Calculated properties

1. Cd₃Sn₃WO₁₂ in No. 146, neutral tin-site vacancy, calculated in a cell of 38 atoms: DFT (r2SCAN) net μ_spin per cell 4 Bohr magnetons, maximum site-projected spin moment 0.733 Bohr magnetons
2. SrCaO₂ in No. 123, nitrogen dopant on an oxygen site (next to 2 Ca and 4 Sr), 1 out of 16: DFT-PBEsol net μ_spin per cell 1 Bohr magnetons, maximum site-projected spin moment 0.748 Bohr magnetons
3. Cu2CrS4, neutral Cu-on-S antisite in a sheet, 28-atom cell: DFT-PBEsol net μ_spin per cell 1 Bohr magnetons, maximum site-projected spin moment 0.500 Bohr magnetons
4. Hf₃Zr₂SSe₉ in No. 156, bismuth dopant on a selenium site (site 1 of 9), 1 out of 36: DFT (LDA) (remark: doubtful: the moment doesn't fit the electron count, so bands are partly filled on this k-mesh) net μ_spin per cell 0.705 Bohr magnetons, maximum site-projected spin moment 0.137 Bohr magnetons